DFT results

At the DFT-PBEsol level, NiCu5Al6 (P-3m1) (compare: mixture) shows a band gap calculated with the PBEsol functional of 0.00 eV.
At the DFT-PBEsol level, IrSb (P6_3/mmc) (compare: mixture) shows a band gap calculated with the PBEsol functional of 0.00 eV.